DFT results

Crystal & Space group & Case & Theory & Result & measured \\
\hline
Ruddlesden-Popper Ba$_{2}$ZrO$_{4}$ & I4/mmm & - & r2SCAN & density 6.02 g/cm3; E$_{compound}$ − E$_{competing}$ phases -9 meV per atom; cohesion energy 6.38 eV per atom & - \\
VCoSi & Pnma & - & r2SCAN & density 6.41 g/cm3; E$_{compound}$ − E$_{competing}$ phases -31 meV per atom; cohesion energy 5.22 eV per atom & - \\
La2PdO4 & Cmce & - & r2SCAN & density 7.04 g/cm3; E$_{compound}$ − E$_{competing}$ phases 24 meV per atom; cohesion energy 6.17 eV per atom & La2PdO4 (I4/mmm): density 7.177 g/cm³ (powder, X-ray) \\
L21 LuCu$_{2}$In & - & - & PBEsol & density 10.33 g/cm3; E$_{compound}$ − E$_{competing}$ phases 36 meV per atom; DOS at the Fermi level 0.34 per eV per atom & - \\
La$_{4}$Ge$_{3}$Sb & Cmmm & - & r2SCAN & density 5.84 g/cm3; E$_{compound}$ − E$_{competing}$ phases 177 meV per atom; cohesion energy 4.65 eV per atom; DOS at the Fermi level 0.95 per eV per atom & - \\
Hf$_{4}$GaAlC$_{2}$ & P$\bar{6}$m2 & - & LDA & density 11.03 g/cm3; E$_{compound}$ − E$_{competing}$ phases 13 meV per atom; DOS at the Fermi level 0.28 per eV per atom & - \\
β-CeZnPO & - & - & r2SCAN & density 5.84 g/cm3; E$_{compound}$ − E$_{competing}$ phases -73 meV per atom; cohesion energy 4.96 eV per atom & - \\
Sr$_{2}$CeTaO$_{6}$ & C2/m & - & r2SCAN+rVV10 & density 6.64 g/cm3; E$_{compound}$ − E$_{competing}$ phases 15 meV per atom; cohesion energy 6.78 eV per atom & - \\
PdZr$_{23}$N$_{12}$ & Pmm2 & no spin & r2SCAN & density 6.82 g/cm3; cohesion energy 6.65 eV per atom; DOS at the Fermi level 0.489 per eV per atom & - \\
ScMnPt$_{6}$ & P4/mmm & - & r2SCAN & density 17.16 g/cm3; E$_{compound}$ − E$_{competing}$ phases 7 meV per atom; cohesion energy 5.96 eV per atom; DOS at the Fermi level 0.80 per eV per atom & - \\
CsCd3Sn2 & C2/m & - & r2SCAN & density 6.30 g/cm3; E$_{compound}$ − E$_{competing}$ phases 35 meV per atom; cohesion energy 1.86 eV per atom; DOS at the Fermi level 0.24 per eV per atom & - \\
Zr$_{3}$AlC$_{4}$ & Pm$\bar{3}$m & - & r2SCAN & density 5.81 g/cm3; E$_{compound}$ − E$_{competing}$ phases 330 meV per atom; cohesion energy 6.88 eV per atom; DOS at the Fermi level 0.38 per eV per atom & - \\
Cs3ZnBr5 & I4/mcm & - & r2SCAN+rVV10 & density 4.23 g/cm3; E$_{compound}$ − E$_{competing}$ phases -2 meV per atom; cohesion energy 3.04 eV per atom & - \\
Ba2O & P4/nmm & - & r2SCAN & density 3.86 g/cm3; E$_{compound}$ − E$_{competing}$ phases 51 meV per atom; cohesion energy 4.11 eV per atom; DOS at the Fermi level 0.35 per eV per atom & - \\
Mn2FeGaN & C2/m & - & r2SCAN & density 6.93 g/cm3; E$_{compound}$ − E$_{competing}$ phases 52 meV per atom; cohesion energy 4.08 eV per atom; DOS at the Fermi level 0.34 per eV per atom & - \\
Co3Rh & P-6m2 & - & r2SCAN & density 9.93 g/cm3; E$_{compound}$ − E$_{competing}$ phases 67 meV per atom; cohesion energy 4.85 eV per atom; DOS at the Fermi level 0.78 per eV per atom & - \\
LiSr$_{2}$InGe$_{2}$ & Pnma & - & r2SCAN+rVV10 & density 4.92 g/cm3; E$_{compound}$ − E$_{competing}$ phases -28 meV per atom; cohesion energy 3.37 eV per atom; DOS at the Fermi level 0.01 per eV per atom & - \\
SrPtGe$_{3}$ & I4mm & - & r2SCAN & density 8.06 g/cm3; E$_{compound}$ − E$_{competing}$ phases -26 meV per atom; cohesion energy 4.47 eV per atom; DOS at the Fermi level 0.30 per eV per atom & - \\
Ba$_{2}$Zr$_{3}$S$_{8}$ & C2/m & - & r2SCAN+rVV10 & density 3.76 g/cm3; E$_{compound}$ − E$_{competing}$ phases 52 meV per atom; cohesion energy 5.64 eV per atom & - \\
DyCuAl3 & I4mm & - & revTPSS & density 5.75 g/cm3; DOS at the Fermi level 0.25 per eV per atom & - \\
YPd$_{3}$Au$_{2}$ & P6/mmm & - & r2SCAN & density 11.88 g/cm3; E$_{compound}$ − E$_{competing}$ phases 101 meV per atom; cohesion energy 4.42 eV per atom; DOS at the Fermi level 0.47 per eV per atom & - \\
GdTa$_{3}$O$_{9}$ & P2$_{1}$/m & - & r2SCAN & density 8.58 g/cm3; E$_{compound}$ − E$_{competing}$ phases -1 meV per atom; cohesion energy 7.41 eV per atom & - \\
Ni$_{3}$Zn & P6$_{3}$/mmc & - & r2SCAN & density 9.08 g/cm3; E$_{compound}$ − E$_{competing}$ phases 29 meV per atom; cohesion energy 3.96 eV per atom; DOS at the Fermi level 0.79 per eV per atom & - \\
pyrochlore yttrium dititanate & - & - & r2SCAN & density 4.98 g/cm3; E$_{compound}$ − E$_{competing}$ phases 9 meV per atom; cohesion energy 7.05 eV per atom & density 5.03 g/cm³ (pyrochlore, directly measured density) \\
CuInW2O8 & C2/c & - & r2SCAN & density 8.06 g/cm3; E$_{compound}$ − E$_{competing}$ phases -8 meV per atom; cohesion energy 5.75 eV per atom & - \\
DyCoSi & Pnma & - & r2SCAN & density 8.33 g/cm3; E$_{compound}$ − E$_{competing}$ phases 44 meV per atom; DOS at the Fermi level 0.67 per eV per atom & - \\
CuAlSnS4 & P4122 & - & r2SCAN & density 4.23 g/cm3; E$_{compound}$ − E$_{competing}$ phases -8 meV per atom; cohesion energy 3.98 eV per atom & CuAlSnS4 (spinel, Fd-3m): density 4.171 g/cm³ (X-ray density) \\
GaZr3N4 & Pm-3m & - & r2SCAN+rVV10 & density 7.05 g/cm3; E$_{compound}$ − E$_{competing}$ phases 234 meV per atom; cohesion energy 6.49 eV per atom; DOS at the Fermi level 0.27 per eV per atom & - \\
PdZnIn & Pnma & - & r2SCAN+rVV10 & density 9.51 g/cm3; E$_{compound}$ − E$_{competing}$ phases 48 meV per atom; cohesion energy 3.36 eV per atom; DOS at the Fermi level 0.26 per eV per atom & - \\
NiSi$_{8}$As$_{8}$S$_{7}$ & P1 & - & r2SCAN+rVV10 & density 3.48 g/cm3; E$_{compound}$ − E$_{competing}$ phases 166 meV per atom; cohesion energy 3.97 eV per atom & - \\
Zr2Ni2In & P4/mbm & - & r2SCAN & density 8.04 g/cm3; E$_{compound}$ − E$_{competing}$ phases -65 meV per atom; cohesion energy 5.16 eV per atom; DOS at the Fermi level 0.56 per eV per atom & - \\
MgGeTeO6 & P312 & - & r2SCAN+rVV10 & density 5.53 g/cm3; E$_{compound}$ − E$_{competing}$ phases 3 meV per atom; cohesion energy 4.69 eV per atom & - \\